orthorhombic YSeCl [Pmmn, no. 59], constrained to the YSCl lattice by MGGAC (remark: doubtful) → hole eff. mass (directional harmonic avg.) 0.699 m_0
Cd6TiO8 [Fm-3m], at 6 GPa by DFT (PBEsol) (remark: doubtful: the gap is so narrow that the bands may be inverted) → hole eff. mass (directional harmonic avg.) 0.813 m_0
orthorhombic Se [Pnnm, no. 58] by rev-vdW-DF2 → hole eff. mass (directional harmonic avg.) 1.109 m_0; vs experiment: Se (trigonal, P3121): hole mass = 1.4 m_e (density-of-states)
rhombohedral CsCdAs<sub>3</sub>O<sub>6</sub> [R3, no. 146] by DFT (LDA) (remark: doubtful) → hole eff. mass (directional harmonic avg.) 1.077 m_0
hexagonal CsZnP [P-6m2, no. 187], uniaxial strain ∥ [1-100]: -0.8% by DFT (r2SCAN) (remark: doubtful) → hole eff. mass (directional harmonic avg.) 0.281 m_0
triclinic C<sub>8</sub>H<sub>8</sub>N<sub>18</sub>O<sub>8</sub> [P-1, no. 2], +2% isotropic strain within the (001) plane by r2SCAN+D4 (remark: doubtful: the result may have an error that comes from the set-up or the analysis) → hole eff. mass (directional harmonic avg.) 5.352 m_0
Ge2N2O [Cmc21] by DFT (PBEsol) → hole eff. mass (directional harmonic avg.) 1.468 m_0
triclinic C<sub>10</sub>H<sub>6</sub>O<sub>2</sub> [P-1, no. 2] by rVV10 (remark: doubtful) → hole eff. mass (directional harmonic avg.) 1.596 m_0
orthorhombic BaCu<sub>2</sub>GeS<sub>4</sub> [I222, no. 23] by DFT (LDA) (remark: doubtful: the gap is so narrow that the bands may be inverted) → hole eff. mass (directional harmonic avg.) 0.426 m_0
triclinic C<sub>10</sub>H<sub>24</sub>Cu<sub>2</sub>N<sub>4</sub>O<sub>8</sub> [P-1, no. 2], under 2 GPa pressure by HSE06+D3(BJ) (remark: not the ground state; doubtful) → hole eff. mass (directional harmonic avg.) 2.247 m_0
monoclinic Hf<sub>2</sub>ZrTiO<sub>8</sub> [C2/m, no. 12], +1.5% isotropic strain within the (001) plane by DFT (PBEsol) → hole eff. mass (directional harmonic avg.) 2.168 m_0, strain energy per atom 4.748 meV atom⁻¹, ⟨σ<sub>∥</sub>⟩ (tension positive) 4.492 GPa
InGa2Te3 [C2/m] by rev-vdW-DF2 → hole eff. mass (directional harmonic avg.) 0.257 m_0
La3Au3Bi2AsH3 [R3] by DFT (r2SCAN) → hole eff. mass (directional harmonic avg.) 0.215 m_0, arithmetic mean of the Voigt and Reuss shear moduli 36.01 GPa, isotropic Young's modulus in the Voigt–Reuss–Hill (VRH) scheme 92.37 GPa, elastic modulus C<sub>11</sub> 138.2 GPa, elastic modulus C<sub>12</sub> 53.12 GPa
Zn4SeTe2S [Cm], +1.6% uniaxial strain along [001], other dimensions held by DFT (PBEsol) → hole eff. mass (directional harmonic avg.) 0.240 m_0, strain energy per atom 1.573 meV atom⁻¹, applied uniaxial stress (σ > 0 for tension) 1.464 GPa
triclinic C<sub>10</sub>H<sub>20</sub>MgO<sub>12</sub> [P-1, no. 2], under 0.5 GPa pressure by rVV10 (remark: doubtful) → hole eff. mass (directional harmonic avg.) 4.107 m_0
C5H9NO6S [P-1], +3% uniaxial strain along [001] by HSE06+D3 (remark: doubtful) → hole eff. mass (directional harmonic avg.) 8.540 m_0